| Compound | Space group | System | Theory | Remark | Result |
|---|---|---|---|---|---|
| MnGa2S2Se2 | P1 | - | evGW0@r2SCAN | - | calculated band gap 3.10 eV |
| AlFeNiTi | F-43m | - | DFT-PBEsol | doubtful | net moment 0.03 μB/atom |
| GeO8Pb2Zn2 | C2/m | - | DFT (LDA) | - | volume 12.3 Å³/atom |
| KYbBr3 | Pm-3m | - | DFT-r2SCAN | 4f levels left out | shear modulus (Hill average) 13.05 GPa; Young's modulus (Hill average) 33.43 GPa; elastic constant C11 59.58 GPa; elastic constant C12 8.45 GPa; elastic constant C44 8.02 GPa |
| BiGd4S4Sb | P4/mmm | - | DFT-HSE06 | - | calculated band gap 0.00 eV |
| Pt2Ni3Pb4 | P3m1 | -2.25% biaxial strain in the (0001) plane, other dimensions held | DFT-PBEsol | - | density of states within about 0.2 eV of the Fermi level 0.498 states/eV per atom; energy relative to the unstrained cell 16.92 meV/atom; mean in-plane stress, positive in tension -6.906 GPa |
| selenium monosulfide (SeS) | P1 | at a pressure of 6 GPa | r2SCAN+D4 | - | mean electron mass 0.81 m_e |
| carbon disulphide (CS2) | Pbcn | at a pressure of 0.5 GPa | HISS | - | calculated band gap 4.14 eV |
| C4H10F4GeS2 | P2_1/c | at a pressure of 4.5 GPa | r2SCAN+D3(BJ) | without LO-TO splitting | top optical phonon 3221 cm-1 |
| Co5FeGe3 | P6_3/mcm | - | PET-OMat-S (machine-learned potential) | - | lowest optical phonon at the zone centre (negative if imaginary) 50.25 cm⁻¹ |
| manganese ditelluride (MnTe2) | Cmce | biaxial ε∥ = -1.6%, (001) plane | DFT-HSE06 | - | calculated band gap 0.00 eV |
| Cd4SSe2Te | P2/m | - | mBEEF | doubtful: it includes the strain energy of another functional's geometry | energy of formation -0.43 eV/atom |